Simulation summary

Within r2SCAN+rVV10, a vacuum-separated Hf0.5Zr0.5O2 (111) slab containing 6 cation planes and constructed from the non-centrosymmetric orthorhombic structure (space group Pca2_1) (polar axis c, Hf and Zr in alternate planes, with 1 × (OH⁻ added on the positive face and H⁺ added on the negative face), doped with 2 Gd for Hf and 1 O vacancy per 45 Å² cell, dopants in the outermost cation layer at the polarization's positive face) (remark: not checked against measurements; includes a lasting rearrangement of the host) is found to have a solution energy (taking up bixbyite Gd2O3 and giving off monoclinic HfO2) of -0.951 eV per Gd.
Within r2SCAN on r2SCAN+rVV10 geometries, a vacuum-separated ZrO2 (001) slab containing 6 cation planes and constructed from the non-centrosymmetric orthorhombic structure (space group Pca2_1) (c-axis polarization, 1×2 cell (53 Å²) containing 1 O vacancy and 2 Gd in place of Zr, the dopants in the outermost cation plane on the P− side, with 2 OH⁻ adsorbed on P+ and 2 H⁺ on P−) (remark: not checked against measurements; includes a lasting rearrangement of the host) is found to have a solution energy (taking up bixbyite Gd2O3 and giving off monoclinic ZrO2) of -0.349 eV per Gd.